Computed values

Sc(NO3)3 (P2_1/c) was studied in r2SCAN+rVV10 shifted to the HSE06 gap, where its direct absorption edge (α = 1 μm⁻¹) equals 5.27 eV, its theoretical E_onset − Eg equals 0.13 eV, its direct absorption edge (α = 10 μm⁻¹) equals 5.80 eV, its 589 nm absorption coefficient due to k-conserving transitions equals 0.00 per μm and its ideal solar conversion efficiency of a 0.5 micron thick PV cell without phonon-assisted absorption equals 0.0 %.
Na2TlLaBr6 (R3) was studied in r2SCAN shifted to the HSE06 gap+SOC, where its direct absorption edge (α = 1 μm⁻¹) equals 4.82 eV, its theoretical E_onset − Eg equals 0.10 eV, its direct absorption edge (α = 10 μm⁻¹) equals 5.25 eV, its 589 nm absorption coefficient due to k-conserving transitions equals 0.00 per μm and its ideal solar conversion efficiency of a 0.5 micron thick PV cell without phonon-assisted absorption equals 0.0 %.
chromium tetrafluoride (CrF4) (C2/c) was studied in r2SCAN+U+rVV10 shifted to the HSE06 gap, where its direct absorption edge (α = 1 μm⁻¹) equals 3.34 eV, its theoretical E_onset − Eg equals 0.05 eV, its direct absorption edge (α = 10 μm⁻¹) equals 5.02 eV, its 589 nm absorption coefficient due to k-conserving transitions equals 0.00 per μm and its ideal solar conversion efficiency of a 0.5 micron thick PV cell without phonon-assisted absorption equals 2.0 %.
Within r2SCAN+rVV10 shifted to the HSE06 gap, C8H20N2NiO6 (P2_1/c) is found to have a direct absorption edge (α = 1 μm⁻¹) of 6.94 eV, a theoretical E_onset − Eg of 1.64 eV, a direct absorption edge (α = 10 μm⁻¹) of 7.21 eV, a 589 nm absorption coefficient due to k-conserving transitions of 0.00 per μm and an ideal solar conversion efficiency of a 0.5 micron thick PV cell without phonon-assisted absorption of 0.0 %.
Within r2SCAN+rVV10 shifted to the HSE06 gap, C15H10AgN5O4 (P2_1) is found to have a direct absorption edge (α = 1 μm⁻¹) of 3.47 eV, a theoretical E_onset − Eg of 0.12 eV, a direct absorption edge (α = 10 μm⁻¹) of 3.80 eV, a 589 nm absorption coefficient due to k-conserving transitions of 0.00 per μm and an ideal solar conversion efficiency of a 0.5 micron thick PV cell without phonon-assisted absorption of 1.3 %.
Within r2SCAN+U shifted to the HSE06 gap, CoGaAlO4 (P4_122) is found to have a direct absorption edge (α = 1 μm⁻¹) of 4.40 eV, a theoretical E_onset − Eg of 0.36 eV, a direct absorption edge (α = 10 μm⁻¹) of 5.79 eV, a 589 nm absorption coefficient due to k-conserving transitions of 0.00 per μm and an ideal solar conversion efficiency of a 0.5 micron thick PV cell without phonon-assisted absorption of 0.0 %.
AgMgZnF6 (C2/c) was studied in r2SCAN shifted to the HSE06 gap, where its direct absorption edge (α = 1 μm⁻¹) equals 2.79 eV, its theoretical E_onset − Eg equals 0.05 eV, its direct absorption edge (α = 10 μm⁻¹) equals 2.87 eV, its 589 nm absorption coefficient due to k-conserving transitions equals 0.00 per μm and its ideal solar conversion efficiency of a 0.5 micron thick PV cell without phonon-assisted absorption equals 7.1 %.
Cs3Na3MnCl8 (R-3m) was studied in r2SCAN+U+rVV10 shifted to the HSE06 gap, where its direct absorption edge (α = 1 μm⁻¹) equals 5.87 eV, its theoretical E_onset − Eg equals 0.96 eV, its direct absorption edge (α = 10 μm⁻¹) equals 6.66 eV, its 589 nm absorption coefficient due to k-conserving transitions equals 0.00 per μm and its ideal solar conversion efficiency of a 0.5 micron thick PV cell without phonon-assisted absorption equals 0.0 %.